DFT results

crystal	symmetry	theory	MLIP-relaxed volume [Å³/atom]	ML-potential energy of formation for structures optimised with the same potential [eV per atom]	ML-potential decomposition energy (negative if stable, all structures relaxed with the same potential) [meV atom⁻¹]
orthorhombic Cs2NaLaAs2	Ibam	the learned potential PET-MAD, at its own relaxed structure and not DFT's	38.34	-0.921	-1
cubic CoBe2	Fd-3m	the learned potential PET-OMATPES, at its own relaxed structure and not DFT's	9.10	-0.011	236
orthorhombic Ba2Ni2PN	Pnma	the learned potential PET-OMATPES, at its own relaxed structure and not DFT's	19.82	-0.673	139
cubic Sc2NiGa	Fm-3m	the learned potential PET-OMATPES, at its own relaxed structure and not DFT's	17.27	-0.556	42
URe2B6	Immm	the learned potential PET-OMATPES, at its own relaxed structure and not DFT's	10.08	-0.424	117
triclinic KTlGe2S6	P1	the learned potential PET-MAD, at its own relaxed structure and not DFT's	26.01	-0.600	36
orthorhombic CaSn2ICl5	Ama2	the learned potential PET-MAD, at its own relaxed structure and not DFT's	27.90	-1.545	33
La4Y2Pb2B	I4/mmm	the learned potential PET-MAD, at its own relaxed structure and not DFT's	29.13	-0.458	96
trigonal BiCrIrO6	P-31c	the learned potential PET-OMATPES, at its own relaxed structure and not DFT's	12.22	-1.392	61
monoclinic Tl2PtI4	P21/c	the learned potential PET-MAD, at its own relaxed structure and not DFT's	37.88	-0.518	10
trigonal NaSi2Te2	P-3m1	the learned potential PET-MAD, at its own relaxed structure and not DFT's	27.49	-0.202	247
trigonal Ca4Mg2Co3Ni9	P3m1	the learned potential PET-OMATPES, at its own relaxed structure and not DFT's	14.58	-0.071	45
tetragonal Pd4O3Cl2	I-4m2	the learned potential PET-MAD, at its own relaxed structure and not DFT's	15.75	-0.552	59
monoclinic Ba3Fe4Ni2Sb6	C2/m	the learned potential PET-OMATPES, at its own relaxed structure and not DFT's	24.45	-0.421	183
tetragonal ThMn2C	P4/nmm	the learned potential PET-OMATPES, at its own relaxed structure and not DFT's	17.08	-0.214	75
tetragonal Ba2CuZrO5	P4/mmm	the learned potential PET-MAD, at its own relaxed structure and not DFT's	15.18	-2.765	72